| Crystal | Space group | Method | Average distance from Ba to its 14 nearest neighbors [angstrom] | Average distance from Sr to its 14 nearest neighbors [angstrom] |
|---|---|---|---|---|
| BaSrN6Cl2 | No. 6 | HSE06 | 3.244 | 3.179 |